| Formula | Case | Method | Remark | Transition-state destabilisation relative to the clean surface, both energies referenced to the gas (positive = less stable) [eV] |
|---|---|---|---|---|
| H2* dissociation to 2 H* on Ru(0001) pre-covered with 6.9 Cl atoms/nm² | slab area 1.02 × 10⁻¹⁴ cm² per cell | optB88-vdW//rev-vdW-DF2 | the same calculation in rev-vdW-DF2 missed its lab check on clean surfaces' barriers; it binds differently on the clean surface | 0.57 |
| step CH3OH* → CH3* + OH* on the (110) surface of molybdenum precovered with 1.7 PhEt per nm² | 1.75 nm² cell, PhEt: ethylbenzene | optB88-vdW//rev-vdW-DF2 | the same calculation in rev-vdW-DF2 missed its lab check on clean surfaces' barriers; the search may have missed a lower arrangement of the layer; the clean surface's cell may differ in width | 0.17 |
| dissociation of SiH3Cl* into SiH2Cl* and H* on the Si-terminated (112) surface of tetragonal WSi2 precovered with 9.6 Si/nm² | slab area 1.24 × 10⁻¹⁴ cm² per cell | RPBE//rev-vdW-DF2 | the surface itself rearranges; the clean surface's value is doubtful | 0.16 |